Al2Fe15Zr2 (R-3m) by r²SCAN -> electrons per atom (filled shells, Zr 4d) 3.1, band centre from the Fermi level (filled shells, Zr 4d) -2.27 eV, electrons per atom (filled shells, Fe 3d) 6.8, band centre from the Fermi level (filled shells, Fe 3d) -2.50 eV, electrons per atom (filled shells, Al 3p) 2.6, band centre from the Fermi level (filled shells, Al 3p) -3.87 eV
Pd4La2GeAs3 (P-4m2) by r²SCAN -> electrons per atom (filled shells, La 5d) 2.1, band centre from the Fermi level (filled shells, La 5d) -2.67 eV, electrons per atom (filled shells, La 4f) 0.2, band centre from the Fermi level (filled shells, La 4f) -1.89 eV, electrons per atom (filled shells, Pd 4d) 9.2, band centre from the Fermi level (filled shells, Pd 4d) -3.53 eV
Ir5VSc2B2 (P4/mbm) by r²SCAN -> electrons per atom (filled shells, Sc 3d) 1.8, band centre from the Fermi level (filled shells, Sc 3d) -3.40 eV, electrons per atom (filled shells, V 3d) 3.8, band centre from the Fermi level (filled shells, V 3d) -2.63 eV, electrons per atom (filled shells, Ir 5d) 7.9, band centre from the Fermi level (filled shells, Ir 5d) -3.97 eV
Cd(SH)Cl (Pmn21) by r²SCAN -> electrons per atom (filled shells, Cd 4d) 10, band centre from the valence band top (filled shells, Cd 4d) -7.49 eV, electrons per atom (filled shells, H 1s) 0.5, band centre from the valence band top (filled shells, H 1s) -4.69 eV, electrons per atom (filled shells, S 3p) 4.9, band centre from the valence band top (filled shells, S 3p) -2.46 eV
Cu4Y3Ge2Si2 (Immm) by r²SCAN -> electrons per atom (filled shells, Y 4d) 2.3, band centre from the Fermi level (filled shells, Y 4d) -2.76 eV, electrons per atom (filled shells, Cu 3d) 9.7, band centre from the Fermi level (filled shells, Cu 3d) -3.42 eV, electrons per atom (filled shells, Ge 4s) 1.3, band centre from the Fermi level (filled shells, Ge 4s) -8.90 eV
CaScZn4 (F-43m) by r²SCAN -> electrons per atom (filled shells, Sc 3d) 2.2, band centre from the Fermi level (filled shells, Sc 3d) -1.28 eV, electrons per atom (filled shells, Zn 3d) 10, band centre from the Fermi level (filled shells, Zn 3d) -7.36 eV
YbCl2 (Pbca) by r²SCAN -> electrons per atom (filled shells, Yb 5d) 0.9, band centre from the valence band top (filled shells, Yb 5d) -6.47 eV, electrons per atom (filled shells, Yb 4f) 14, band centre from the valence band top (filled shells, Yb 4f) -0.08 eV, electrons per atom (filled shells, Cl 3p) 5.4, band centre from the valence band top (filled shells, Cl 3p) -6.09 eV
Ti2FeKO6 (C2/c) by r2SCAN+U -> electrons per atom (filled shells, K 3p) 6.0, band centre from the valence band top (filled shells, K 3p) -11.04 eV, electrons per atom (filled shells, Fe 3d) 5.7, band centre from the valence band top (filled shells, Fe 3d) -4.80 eV, electrons per atom (filled shells, Ti 3d) 2.0, band centre from the valence band top (filled shells, Ti 3d) -2.74 eV
LaPtAuIn2 (P4/nmm) by r²SCAN -> electrons per atom (filled shells, Au 5d) 9.6, band centre from the Fermi level (filled shells, Au 5d) -4.68 eV, electrons per atom (filled shells, In 5s) 1.2, band centre from the Fermi level (filled shells, In 5s) -5.86 eV, electrons per atom (filled shells, In 5p) 2.2, band centre from the Fermi level (filled shells, In 5p) -2.86 eV
Er3Pt (Pnma) by r²SCAN -> electrons per atom (filled shells, Er 5d) 2.0, band centre from the Fermi level (filled shells, Er 5d) -1.75 eV, electrons per atom (filled shells, Pt 5d) 8.9, band centre from the Fermi level (filled shells, Pt 5d) -3.97 eV
hcp Gd by r²SCAN -> electrons per atom (filled shells, Gd 5d) 2.1, band centre from the Fermi level (filled shells, Gd 5d) -1.17 eV, electrons per atom (filled shells, Gd 4f) 7.0, band centre from the Fermi level (filled shells, Gd 4f) -5.77 eV
EuFe2(SeO3)4 (P2/m) by r2SCAN+U -> electrons per atom (filled shells, Eu 5d) 0.9, band centre from the Fermi level (filled shells, Eu 5d) -4.69 eV, electrons per atom (filled shells, Eu 4f) 6.5, band centre from the Fermi level (filled shells, Eu 4f) -0.68 eV, electrons per atom (filled shells, Fe 3d) 5.7, band centre from the Fermi level (filled shells, Fe 3d) -6.47 eV
IrLaBa (P-3m1) by r2SCAN+rVV10 -> electrons per atom (filled shells, Ba 5p) 5.9, band centre from the Fermi level (filled shells, Ba 5p) -14.18 eV, electrons per atom (filled shells, La 5d) 2.3, band centre from the Fermi level (filled shells, La 5d) -2.46 eV, electrons per atom (filled shells, La 4f) 0.2, band centre from the Fermi level (filled shells, La 4f) -2.42 eV
Cu3PdLa2 (Fmmm) by r²SCAN -> electrons per atom (filled shells, La 5d) 2.2, band centre from the Fermi level (filled shells, La 5d) -2.34 eV, electrons per atom (filled shells, La 4f) 0.2, band centre from the Fermi level (filled shells, La 4f) -2.11 eV, electrons per atom (filled shells, Pd 4d) 9.3, band centre from the Fermi level (filled shells, Pd 4d) -3.27 eV
Zn2La3Si2 (C2/m) by r²SCAN -> electrons per atom (filled shells, La 5d) 2.4, band centre from the Fermi level (filled shells, La 5d) -1.85 eV, electrons per atom (filled shells, La 4f) 0.2, band centre from the Fermi level (filled shells, La 4f) -1.32 eV, electrons per atom (filled shells, Zn 3d) 9.9, band centre from the Fermi level (filled shells, Zn 3d) -7.28 eV
PtIrZr4 (P4/mcc) by r²SCAN -> electrons per atom (filled shells, Zr 4d) 3.0, band centre from the Fermi level (filled shells, Zr 4d) -1.77 eV, electrons per atom (filled shells, Ir 5d) 7.9, band centre from the Fermi level (filled shells, Ir 5d) -3.38 eV, electrons per atom (filled shells, Pt 5d) 8.9, band centre from the Fermi level (filled shells, Pt 5d) -4.17 eV